Simulation summary

DFT-PBEsol gives Cd2HgZnS4 (Pm) a bulk modulus B of 64 GPa.
DFT-r2SCAN gives Ge substituting for Ga (GeGa) in GaAl4P2As3 (R3m) (1/4 substitution) an a-axis lattice constant of 3.963 angstrom, a unit cell dimension c of 48.32 angstrom, an average distance from the impurity site to the 4 nearest atoms of 2.445 angstrom and a change in cell volume per atom of 0.081 %.
TPSS gives IrPTe (Pmn21) (remark: doubtful: it includes the strain energy of another functional's geometry) a ΔEf of -0.40 eV atom⁻¹.
WC gives the (110) surface of Nb2Rh2InSb (I-42d) (4.3 Å film) a vacuum work function of 4.19 eV.
PET-MAD-S 1.6 (machine-learned potential) gives neutral Ti on the Ru site (TiRu) (next to 8 Ru and 4 Ti) in TiNbRu6 (P4/mmm) (pure-element reservoirs, 32-atom supercell) an energy of formation of -1.08 eV.
DFT-PBEsol gives W substituting for Ge in Hf5Ge3 (P63/mcm) (1 in 12) (remark: doubtful) a substitution energy E_sub of 2.93 eV.
DFT-r2SCAN predicts that Cd2SnSiAs4 (I-4) has a ΔEf of -0.20 eV atom⁻¹.
DFT-r2SCAN gives Cs2Po5 (001) (C2/m) (5.3 Å slab) an E_vac − E_CBM of 2.61 eV.
r2SCAN+D3(BJ) predicts that Sb substituting for Te (SbTe) (site 2 of 3) in Ti2Pt2Se5Te3 (P3m1) (1/9 substitution) has a D(E) averaged from about 0.4 eV below to about 0.4 eV above EF of 0.426 states/eV per atom, a spin polarization near the Fermi level of 12.52 %, a net spin magnetic moment per cell of 0.480 μ_B and a maximum atom-resolved spin moment of 0.176 μ_B.
DFT-HSE06 predicts that Ba2Ca3Ag2 (110) (C2/m) (8.4 Å slab) (remark: doubtful: it includes the strain energy of another functional's geometry) has a surface energy γ of 0.46 J m-2.
DFT-HSE06 gives a neutral O vacancy (VO) (site 4 of 5) in MgSn2O5 (Cmc21) (cell size N_atoms = 32) a calculated width of the largest electronic gap close to EF of 1.940 eV and a calculated highest occupied to lowest unoccupied eigenvalue gap of 1.940 eV.
HISS gives the (010) surface of Ca3YZr2N6 (C2/m) (15.1 Å film) a D(E) averaged from about 0.2 eV below to about 0.2 eV above EF of 0.235 states/eV per atom.
DFT-HSE06 gives ordered YP0.8Sb0.2 (R-3m) (remark: doubtful: it includes the strain energy of another functional's geometry) a ΔEf of -1.75 eV atom⁻¹.
DFT-r2SCAN predicts that Sc3Ru2Ni (P4/mmm) has an a-axis lattice constant of 3.201 angstrom, a unit cell dimension c of 9.406 angstrom, a mass per unit volume of 6.816 g cm⁻³, a mean nearest-neighbor separation of 2.734 angstrom and a shortest interatomic distance of 2.714 angstrom.
mBEEF predicts that Mg2HfZn3 (P4/mmm) has a D(E) averaged from about 0.2 eV below to about 0.2 eV above EF of 0.367 states/eV per atom.
HISS predicts that a (111) film of ordered W0.5Mo0.5 (t ≈ 7 Å, outermost W atoms replaced with Nb) has a D(E) averaged from about 0.2 eV below to about 0.2 eV above EF of 0.341 states/eV per atom.
HSEsol predicts that U2MoWN8 (I4/mmm) has a V/N of 10.5 Å³/atom.
rSCAN gives RbSrSb (100) (P4/nmm) (8.4 Å slab) an ionisation energy of 3.41 eV.
r2SCAN-L predicts that Heusler ScPd2Sn (Fm-3m) has a D(E) averaged from about 0.2 eV below to about 0.2 eV above EF of 0.482 states/eV per atom and an average electron speed at the Fermi level of 4.962 10⁵ m/s.
optB88-vdW gives BaPtGa (P213) a D(E) averaged from about 0.4 eV below to about 0.4 eV above EF of 0.606 states/eV per atom.
r2SCAN+rVV10+SOC gives fluorite-type PtSn2 a D(E) averaged from about 0.4 eV below to about 0.4 eV above EF of 0.323 states/eV per atom.
DFT-PBEsol predicts that a neutral Rh-on-Ni antisite in Mg4Rh3Ni (R-3m) (32-atom cell, from the pure elements) has an energy of formation of -0.36 eV.
DFT-HSE06 predicts that ordered In0.75Ga0.25Te (11-20) (R-3m) (8.6 Å slab) has a vacuum work function of 4.62 eV.
DFT-PBEsol gives CuAuSn (I4/mmm) a V/N of 17.7 Å³/atom.
DFT-r2SCAN gives a neutral Li interstitial defect (Li_i) in CuPt-ordered In0.5Ga0.5Sb (R3m) (pure-element reservoirs, 28-atom supercell) an energy of formation of -0.12 eV.
DFT-r2SCAN predicts that Cs2PbSnGeTe4 (Cm) has a V/N of 39.3 Å³/atom.
AM05 predicts that a neutral Al vacancy (10-fold site) in PdAl5 (I4/mcm) (48-atom cell, Al-rich) (remark: doubtful: it includes the strain energy of another functional's geometry) has an energy of formation of 0.88 eV.
rev-vdW-DF2 gives a neutral O interstitial (O_i) in CaTi2IrO8 (Cmmm) (pure-element reservoirs, 24-atom supercell) (remark: doubtful: it includes the strain energy of another functional's geometry) an energy of formation of 0.90 eV.
SevenNet-l3i5 (machine-learned potential) predicts that a neutral Al vacancy (VAl) in Pt5AlSn (P4/mmm) (pure-element reservoirs, 28-atom supercell) has an energy of formation of 3.91 eV.
DFT-r2SCAN gives VMo4Ir5 (P4/mmm) a D(E) averaged from about 0.2 eV below to about 0.2 eV above EF of 0.650 states/eV per atom.
DFT-HSE06 predicts that Mg4Pd2GaAl (11-20) (P-6m2) (10.9 Å slab) (remark: doubtful: it includes the strain energy of another functional's geometry) has a surface energy γ of 1.18 J m-2.
BEEF-vdW gives Li substituting for Cu (LiCu) in YScAgCu (P4mm) (1/8 substitution) a D(E) averaged from about 0.4 eV below to about 0.4 eV above EF of 0.951 states/eV per atom.